DFT results

Mg4Zn12Te15Se in Cm, (51-1) surface
functional: r2SCAN
surface energy per unit area: 0.33 J m⁻²

ZnGaGeAs3 in P2221, (011) surface
functional: r2SCAN
surface energy per unit area: 0.71 J m⁻²

Ni8ZnSi2(031) surface in Immm, no. 71, spin-unpolarized
functional: r2SCAN
surface energy per unit area: 2.27 J m⁻²

Sc4HfN5(105) surface in Immm, no. 71
functional: r2SCAN
surface energy per unit area: 1.47 J m⁻²

TiCrAs(10-11) surface in P-62m, no. 189, spin-unpolarized
functional: PBEsol
remark: perhaps lowered by a distortion
surface energy per unit area: 2.00 J m⁻²

forsterite (Mg2SiO4) in Pnma, no. 62, (121) surface plane
functional: r2SCAN
surface energy per unit area: 1.53 J m⁻²

InAlSe3(0001) surface in P61, no. 169
functional: r2SCAN+rVV10
remark: may be polar
surface energy per unit area: 0.50 J m⁻²

A15 Ta3Au in Pm-3n, (211) surface
functional: r2SCAN
surface energy per unit area: 2.42 J m⁻²

Hf2TiO6(131) surface in P21/c, no. 14
functional: r2SCAN
surface energy per unit area: 1.31 J m⁻²

Pr2MgSi2(100) surface in P4/mbm, no. 127
functional: r2SCAN
surface energy per unit area: 1.27 J m⁻²

BaGa2SiSe6(100) surface in P1, no. 1
functional: r2SCAN+rVV10
remark: may be polar
surface energy per unit area: 0.62 J m⁻²

HgCd3Pb2(0001) surface in R-3m, no. 166
functional: r2SCAN
surface energy per unit area: 0.26 J m⁻²

Ba8Ca8Mo7TeF56(011) surface in P1, no. 1
functional: r2SCAN+U
surface energy per unit area: 0.44 J m⁻²

Hf2Be2Tl(210) surface in P4/mbm, no. 127
functional: r2SCAN
surface energy per unit area: 2.07 J m⁻²

Pd3S4(111) surface in Fd-3m, no. 227
functional: RPBE
surface energy per unit area: 0.43 J m⁻²

AgAuAl2O4(10-10) surface in P-6m2, no. 187
functional: r2SCAN
surface energy per unit area: 1.05 J m⁻²

Li5GaGe2O8 in Pc, (010) surface
functional: r2SCAN
surface energy per unit area: 1.21 J m⁻²

Zr2NiAl3(21-31) surface in R-3m, no. 166
functional: r2SCAN+rVV10
surface energy per unit area: 2.25 J m⁻²

CaPd5P2(100) surface in Immm, no. 71
functional: r2SCAN
surface energy per unit area: 1.14 J m⁻²

Zr3Cu2Zn(210) surface in Fd-3m, no. 227
functional: r2SCAN
surface energy per unit area: 1.87 J m⁻²

IrGa2(110) surface in Fm-3m, no. 225
functional: r2SCAN
surface energy per unit area: 1.22 J m⁻²

BaRhSn4 in Cmcm, (041) surface
functional: RPBE
surface energy per unit area: 0.42 J m⁻²

ZnBeO2 in Pna21, (110) surface
functional: r2SCAN
surface energy per unit area: 1.33 J m⁻²

Y4GaGe3(001) surface in Pmm2, no. 25
functional: r2SCAN
surface energy per unit area: 0.99 J m⁻²

MgAl2SiN4(102) surface in I-42m, no. 121
functional: r2SCAN+rVV10
surface energy per unit area: 2.61 J m⁻²

TlBrCl in Fmm2, (011) surface
functional: r2SCAN+rVV10
surface energy per unit area: 0.19 J m⁻²

Hf4ON(100) surface in P21/c, no. 14
functional: r2SCAN+rVV10
surface energy per unit area: 2.06 J m⁻²

Pb4SnTeS4(11-20) surface in R3m, no. 160
functional: r2SCAN+rVV10
remark: perhaps lowered by a distortion
surface energy per unit area: 0.53 J m⁻²

GeTe2 in P-3m1, (02-21) surface
functional: r2SCAN+rVV10
surface energy per unit area: 0.29 J m⁻²

BaNbS3 in P63/mmc, (30-31) surface
functional: PBEsol
surface energy per unit area: 0.42 J m⁻²

Cu8Ga in I4/mmm, (211) surface
functional: r2SCAN+rVV10
surface energy per unit area: 1.95 J m⁻²

La8Ir24Ga15Bi(110) surface in Cmm2, no. 35
functional: r2SCAN
surface energy per unit area: 1.43 J m⁻²